When N on C's site next to N on C's site in C (Fd-3m) (charge +1, spin 1/2, about D3d symmetry) is calculated with DD-PBE0 on HSE06 geometries, the total spin-up minus spin-down population of the C atoms is 0.16 electrons and the total spin-up minus spin-down population of the N atoms is 0.84 electrons.
When the C_O-Cl_O complex in β-Ga2O3 (defect charge 0, electron spin 1/2, sites O (CN 3, ⟨O–Ga⟩ = 1.91 Å) and O (CN 4, ⟨O–Ga⟩ = 2.01 Å), point symmetry close to Cs) is calculated with PBEsol on HSE06 geometries (remark: this charge is never the stable one), the total spin-up minus spin-down population of the C atoms is 0.60 electrons, the total spin-up minus spin-down population of the Cl atoms is 0.01 electrons, the total spin-up minus spin-down population of the Ga atoms is 0.11 electrons and the total spin-up minus spin-down population of the O atoms is 0.27 electrons.
When the C_O-Ga_Zr complex in baddeleyite (ZrO2) (+2 charge state, spin-1/2, at the O site with 3 Zr neighbors at an average distance of 2.09 Å, near-C1 symmetry) is calculated with hybrid DFT (HSE06), the total spin-up minus spin-down population of the C atoms is 0.48 electrons, the total spin-up minus spin-down population of the Ga atoms is 0.03 electrons, the total spin-up minus spin-down population of the O atoms is 0.29 electrons and the total spin-up minus spin-down population of the Zr atoms is 0.20 electrons.
We ran r²SCAN on HSE06 geometries on Mg on Si's site next to interstitial O in 4H-SiC (P63mc) (4H polytype, charge -1, spin 1/2, on the quasi-cubic site of Si, about Cs symmetry) and found that its total spin-up minus spin-down population of the C atoms is 0.83 electrons, its total spin-up minus spin-down population of the Mg atoms is 0.02 electrons, its total spin-up minus spin-down population of the O atoms is 0.09 electrons and its total spin-up minus spin-down population of the Si atoms is 0.06 electrons.